{"formula": "gaseous Hf(NMe2)3(NEtMe)", "case": "name: tris(dimethylamido)(ethylmethylamido)hafnium", "xc": "G0W0@ωB97X-D3(BJ)//ωB97X-D3(BJ)", "remark": "not checked against measurements", "BE of occupied level 19 (levels counted from the highest, degeneracies grouped) [eV]": 19.6, "BE of occupied level 20 (levels counted from the highest, degeneracies grouped) [eV]": 21.2, "BE of occupied level 21 (levels counted from the highest, degeneracies grouped) [eV]": 22.5, "BE of occupied level 22 (levels counted from the highest, degeneracies grouped) [eV]": 23.8, "BE of occupied level 23 (levels counted from the highest, degeneracies grouped) [eV]": 26.8, "BE of occupied level 24 (levels counted from the highest, degeneracies grouped) [eV]": 39.1}
{"formula": "monoclinic ZrO2", "case": "Y_Zr center, net spin 2 μB at charge +1 and 1 μB at charge 0, in a metastable form at charge +1", "xc": "DD-r2SCAN", "remark": "the same atoms are lower as another defect", "configuration coordinate displacement ΔQ for the +1/0 transition [amu^½ Å]": 2.57, "largest atomic displacement between the +1 and 0 charge states [angstrom]": 0.16}
{"formula": "4H-SiC", "case": "Ta_i center, 4H polytype, charge +2, spin 1/2, about Cs symmetry, nucleus: Si with 4 C at 1.84 to 2.01 Å and 1 Ta at 2.51 Å, 2.51 Å from the atom with the most spin, mean of 2 alike", "xc": "PBEsol on HSE06 geometries", "net spin within the atom's Voronoi cell [electrons]": 0.038}
{"formula": "octafluorocyclobutane adsorbed on fluorinated rutile SnO2(110), with 4.7 terminal F and 4.7 bridging F per nm²", "case": "coverage 0.78 per nm², intact", "xc": "r2SCAN+rVV10", "minimum nonbonded F(ads)···F(surf) distance [angstrom]": 2.75}
{"formula": "Ge-Si bond breaking by H2O, with assistance from H3PO4, in the water-solvated Ge(SiH3)3-SiH3 cluster model of SiGe", "case": "3 further explicit waters, etchant at 1 mol/L, direct path with no adduct", "xc": "LC-ωPBE-D3(BJ)/SMD//B3LYP-D4", "remark": "this method missed its lab check; the change with temperature is unreliable; ωB97M-V's barriers for Ge and SiGe are far above those from measured etch rates", "log10 of the pseudo-first-order Eyring rate constant per bond in s⁻¹ at 80 °C and 1 mol/L etchant": -18.2, "log10 of the pseudo-first-order Eyring rate constant per bond in s⁻¹ at 160 °C and 1 mol/L etchant": -14.0}
{"formula": "bare cubic TaN(100), distorted", "case": "surface Ta atom (bonded to 4 N, and to P of the adsorbate; 0.7 Å below the adsorbate-free surface's top heavy atom; one of 2 alike) beside reacted PCl3 (split into P (on N and Ta) and 3 × Cl (on Ta)), coverage 0.65 per nm²", "xc": "RPBE ΔSCF on r2SCAN+rVV10 geometries", "remark": "its lab check passed, but had no case like this; the thin slab distorts; the surface is metastable, as it has a lower form; the slab is probably too thin, so it may be 0.4 eV off; other products may be lower", "Ta 4f7/2 relative binding energy (substrate line set to zero) [eV]": -0.57}
{"formula": "H_i defect in amorphous In-Hf oxide, cation ratio In:Hf = 5:1", "case": "155-atom sample no. 4", "xc": "HISS", "remark": "a learned potential made the glass; the activation energy is too high, to judge by measurements on In-Ga-Zn oxides", "long-range migration enthalpy E_m from the ground-state site, q = +1 [eV]": 1.56}
{"formula": "w-AlN", "case": "Ga_Al–V_Al center, charge -3, atom: N with 3 Al at 1.78 to 1.80 Å, 2.1 Å from the defect", "xc": "DFT-r2SCAN", "net Bader charge on N in the ground state [e]": -2.34, "N Bader charge variation ΔQ with respect to the perfect lattice [e]": 0.07}
{"formula": "reaction Ni(CH2CHCH2)(Cp)* + H* → Ni(CH2CHCH2)* + CpH* on Ni/Si-terminated NiSi(111) precovered with 2.6 H per nm²", "case": "1.16 nm² cell", "xc": "RPBE//rev-vdW-DF2", "remark": "the layer rearranges into a higher form than its reference, and a lower one may exist; the clean surface's value is doubtful; the clean surface was searched harder than the layer; DFT didn't follow the whole path; it binds differently on the clean surface", "transition-state energy relative to that on the clean surface, both referenced to the gas phase [eV]": 0.37}
{"formula": "cubic AlSb", "case": "Sr_Al center, with the pure elements as reservoirs", "xc": "rev-vdW-DF2 with HSE06 band edges", "remark": "not converged with the cell's size; not checked against measurements", "ΔH_f (E_F = E_VBM + E_g/2) [eV]": 0.51, "stable charge state q at midgap E_F [e]": -1}
{"formula": "amorphous indium-zinc oxide (1:2 In:Zn)", "case": "Zn atom (neighbours O at 2.02, 2.06, 2.08 and 2.31 Å; H at 1.65 Å; nearest metal Zn at 3.02 Å; 1.65 Å from the defect) at interstitial H (charge -1; as H on metal; nearest metals Zn at 1.7 Å, Zn at 1.8 Å, In at 2.9 Å, Zn at 3.0 Å and Zn at 3.2 Å)", "xc": "HSE06 on r2SCAN geometries", "remark": "such values missed their lab check; a learned potential made the glass; usually not the lowest form at this charge", "nuclear quadrupole coupling constant C_Q of ⁶⁷Zn [MHz]": -11.1, "electric field gradient asymmetry parameter": 0.75}
{"formula": "Ti2AlN", "sg": "P63/mmc", "case": "Sn on Al's site", "xc": "optB86b-vdW on r2SCAN geometries", "remark": "not checked against measurements", "dissolution energy of Sn with elemental bulk Sn and Al as reference states [eV]": 0.04}
{"formula": "HO2⁻-mediated oxidation of the Si-Si bond of SiH3-SiH3 (cluster model for Si) in water", "case": "6 further explicit waters, etchant at 1 mol/L, multistep oxidation", "xc": "ωB97M-V/SMD//B3LYP-D4", "remark": "this method missed its lab check", "gas-phase electronic component of the free-energy barrier at 25 °C [kJ/mol]": -40.7, "implicit-solvent correction to the activation free energy at 25 °C [kJ/mol]": 53.3, "ΔZPVE term in ΔG‡ (25 °C) [kJ/mol]": 5.9, "thermal enthalpy contribution to the Gibbs free energy of activation at 25 °C [kJ/mol]": 2.5, "entropic contribution (−TΔS‡) to the Gibbs free energy of activation at 25 °C [kJ/mol]": 42.8}
{"formula": "ordered Hf0.5Zr0.5O2", "sg": "P21", "case": "Au_Hf center, an ordered alloy", "xc": "DD-RSH-CAM", "PL band width W(300 K) for electron capture by the -1 state [eV]": 0.81}
{"formula": "otherwise clean GaN(10-10) surface", "case": "reaction SiH4(g) + NH2* → NH(SiH3)* + H2(g) (exchange with a surface group; the molecule's Si atom gives one of its own H atoms to the leaving group, and takes the surface's) at a surface Ga atom, a neighbouring N bears H, 1.32 nm² cell", "xc": "HSE06-D3(BJ)//r2SCAN+rVV10", "remark": "not checked against measurements; other bonds change too; the reference surface relaxed to a lower form; the surface rearranged as it relaxed", "reaction energy from separated reactants to separated products [eV]": -1.55, "reaction energy ΔE, separated reactants → adsorbed products (before desorption) [eV]": -1.66, "energy needed to release the adsorbed product into the gas phase [eV]": 0.12}
{"formula": "F/a-HfO2 at 6.7 F atoms nm⁻²", "case": "surface Hf atom (bonded to 5 O and F, and to C of the adsorbate; 3.3 Å below the adsorbate-free surface's top heavy atom) beside intact adsorbed InMe3, coverage 0.84 per nm²", "xc": "r2SCAN+rVV10", "remark": "one small patch, and a learned potential made the glass; the surface is metastable, as it has a lower form", "length of the shortest hafnium–oxygen bond [angstrom]": 1.99, "largest bond length d(Hf–O) [angstrom]": 2.60, "Hf–F bond length [angstrom]": 2.11, "interatomic distance of the Hf-C bond (substrate to adsorbate) [angstrom]": 2.72}
{"formula": "free-standing TiO2(001) thin film (rutile, P42/mnm, 10 cation layers)", "case": "2×2 cell, with 3 × (O added as a peroxide) on each face per 84 Å² cell", "xc": "r2SCAN+rVV10", "remark": "not checked against measurements", "effective CN in cation plane 1, numbered from the surface inward and averaged over both faces": 4.6, "effective CN in cation plane 2, numbered from the surface inward and averaged over both faces": 5.0, "effective CN in cation plane 3, numbered from the surface inward and averaged over both faces": 5.5, "effective CN in cation plane 4, numbered from the surface inward and averaged over both faces": 5.7, "effective CN in cation plane 5, numbered from the surface inward and averaged over both faces": 5.7}
{"formula": "Mo(CO)6 on free-standing monolayer MoS2 with 1/16 of the top-layer S atoms removed", "case": "coverage 0.72 per nm², intact", "xc": "r2SCAN+rVV10", "remark": "at best metastable, as a reacted form is lower in r2SCAN+rVV10", "total Bader charge summed over the adsorbate atoms, net of nuclear charge [e]": -0.04, "shift in the local vacuum level above the surface upon adsorption [eV]": -0.03}
{"formula": "Au_Nb in a-Ni60Nb40", "case": "mean over sites", "xc": "PBEsol on r2SCAN geometries", "remark": "the same calculation in r2SCAN missed its lab check; a learned potential made the glass; only 2 sites gave a value; sites were chosen for an easy hop of the host's atom", "ΔQ relative to Nb self-diffusion (ΔE_m − E_b, vacancy mechanism, E_b > 0 for attraction) [eV]": 0.19}
{"formula": "wurtzite CdS (P6₃mc) in which Al replaces 6.25% of the Cd atoms, a dopant density of 1.2×10²¹ cm⁻³", "case": "periodic array of neutral dopants, at the undoped r2SCAN+rVV10 lattice, no spin-orbit coupling", "xc": "DFT-r2SCAN", "remark": "the same calculation in HSE06 missed its lab check", "calculated E_g(doped) − E_g(undoped), taken between host-like band edges [eV]": -0.085}
{"formula": "the aqueous cleavage of the Zr-N bond of ZrF3-NH2 (a cluster model of the oxidised surface of a nitride of Zr) by OH⁻", "case": "3 further explicit waters, etchant at 1 mol/L, hydrolysis", "xc": "ωB97M-V/C-PCM//B3LYP-D4", "remark": "this method missed its lab check; the change with temperature is unreliable; the metal has fewer neighbors than in many solids, so may react far more easily than its film; the metal may hold too few waters; ωB97M-V's barriers on metals are below measured ones", "log10 of the pseudo-first-order Eyring rate constant per bond in s⁻¹ at 80 °C and 1 mol/L etchant": 3.9}
{"formula": "amorphous Ga-Zn oxide (Ga:Zn = 1:2)", "case": "O atom (neighbours Zn at 1.92 Å (which has 4 O), Zn at 1.93 Å (4 O), Zn at 1.95 Å (5 O), Zn at 2.07 Å (5 O)), defect-free, quenched sample 6, 1 eV broadening, energy scale calibrated to ZnO's measured peak", "xc": "r2SCAN with a full core hole", "remark": "such values missed their lab check; a learned potential made the glass", "O K-edge absorption threshold (taken at a cross-section of 0.25 Mb) [eV]": 532.17, "centre of gravity of the oxygen K-edge X-ray absorption spectrum over 528–548 eV [eV]": 538.82, "O K-edge XAS peak position (1st of 3 peaks) [eV]": 534.4, "position of the 2nd of 3 oxygen K-edge absorption peaks [eV]": 537.7, "O K-edge absorption peak energy (3rd of 3 peaks) [eV]": 543.4}
{"formula": "the aqueous cleavage of the Hf-O bond of Hf(OH)3-OHf(OH)3 (a cluster model of HfO2) by HF2⁻", "case": "6 further explicit waters, etchant at 1 mol/L, a path on which the metal first binds the new group", "xc": "ωB97M-V/SMD//B3LYP-D4", "remark": "this method missed its lab check; includes the metal's uptake of water; the metal may hold too few waters; forms with a further bridge, which can be much lower, were left out", "electronic energy of the post-reactive complex measured from the reactants at infinite separation [kJ/mol]": -244.1}
{"formula": "amorphous gallium-zinc oxide (1:5 Ga:Zn)", "case": "Zn atom (bonded to 5 O; to 4 O without the defect; 2.51 Å from the defect) at interstitial H (charge +1; as a hydroxyl; nearest metals Zn at 2.4 Å, Zn at 2.4 Å, Zn at 2.5 Å, Zn at 2.5 Å and Zn at 2.7 Å)", "xc": "LAK on r2SCAN geometries", "remark": "such values missed their lab check; a learned potential made the glass", "nuclear quadrupole coupling constant C_Q of ⁶⁷Zn [MHz]": -20.4}
{"formula": "amorphous gallium-zinc oxide (1:1 Ga:Zn)", "case": "O atom (bonded to 1 Ga and 2 Zn at 1.90 to 1.91 Å), defect-free, quenched sample 8", "xc": "DFT-r2SCAN", "remark": "such values missed their lab check; a learned potential made the glass", "oxygen-17 quadrupolar coupling C_Q [MHz]": 4.34, "electric field gradient asymmetry parameter": 0.65}
{"formula": "amorphous In-Ga-Zn oxide (In:Ga:Zn = 1:2:1)", "case": "O atom (bonded to 1 In, 1 Ga and 1 Zn; 3.44 Å from the defect) at an O vacancy with one H 3.5 Å away (charge -1; as H on metal; the missing O was bonded to 1 In and 2 Ga; the metals nearest to the vacant site are In at 1.5 Å, Ga at 1.7 Å, In at 2.6 Å, Ga at 2.9 Å and Ga at 3.2 Å)", "xc": "DFT-r2SCAN", "remark": "not checked against measurements; a learned potential made the glass; metals trap two of the electrons, and in HSE06 such forms are almost never as stable as charge +1; without the cell's charged background, about 0.2 eV higher per unit of positive charge; with the core hole its sign may differ", "initial-state ΔBE(O 1s) vs. the O mean in the defect-free film [eV]": -0.73, "O 1s binding energy shift in the initial-state approximation, relative to the same atom without the defect [eV]": -0.53}
{"formula": "pristine C54 TiSi2(001)", "case": "surface Ti atom (bonded to H and 7 Si, and to C and Al of the adsorbate; 0.1 Å above the adsorbate-free surface's top heavy atom) beside reacted AlMeCl2 (inserted into a surface bond), coverage 0.64 per nm²", "xc": "PBEsol ΔSCF on r2SCAN+rVV10 geometries", "remark": "its lab check passed, but had no case like this; the thin slab distorts; the surface is metastable, as it has a lower form; other products may be lower", "Ti 2p3/2 relative binding energy (substrate line set to zero) [eV]": 0.50}
{"formula": "Mg_W in a-WSi2", "case": "mean over sites", "xc": "DFT-r2SCAN", "remark": "a learned potential made the glass", "net Bader charge of Mg [e]": 1.61, "V_Bader(Mg) [Å3]": 5.1, "μ(Mg) [Bohr magnetons]": 0, "shortest Mg–X distance (X = any atom) [angstrom]": 2.58}
{"formula": "transition state of the gas-phase protolysis Rh(hfac)(CO)2 + HCl → RhCl(CO)2 + Hhfac", "case": "singlet path; Hhfac: hexafluoroacetylacetone (enol), hfac: hexafluoroacetylacetonate", "xc": "ωB97X-D3(BJ)", "absolute frequency of the imaginary mode [1/cm]": 125, "net charge of the first reactant fragment from Hirshfeld population analysis [e]": -0.11}
{"formula": "β-Si3N4(0001) with 6.0 NH2 and 6.0 NH per nm²", "case": "reaction N-H* + In(NMe2)3 → N-In(NMe2)2* + HNMe2 (first ligand exchange), 1.50 nm² cell", "xc": "transition-state theory on rev-vdW-DF2//r2SCAN+rVV10", "remark": "r2SCAN+rVV10 missed its lab check on barriers", "log10(k/s⁻¹) from the adsorbed state at 100 °C": 8.0, "log10(k/s⁻¹) from the adsorbed state at 200 °C": 9.0, "log10(k/s⁻¹) from the adsorbed state at 300 °C": 9.7, "log10(k/s⁻¹) from the adsorbed state at 400 °C": 10.2}
{"formula": "h-BN", "sg": "P63/mmc", "case": "C_B–Mg_B center, at the measured lattice, charge +1, C1 symmetry, local vibrational mode: the only one, mainly a stretch of N-C", "xc": "DFT-PBEsol", "remark": "may lie within the host's longitudinal optical band", "mode frequency (harmonic) [1/cm]": 1571}
{"formula": "missing O atom near the interface of an Al2SiO5 film on GaN(0001)", "case": "0.8 Å into the amorphous Al2SiO5 from interface 1, the Ga face, (0001), of GaN against Al2SiO5, at a site bonded to 2 Al + 1 Ga", "xc": "DFT-r2SCAN", "remark": "one site in one model; a lower structure may be missing; the same calculation in HSE06 missed its lab check", "effective correlation energy U for defect charge q = +1 [eV]": 0.39}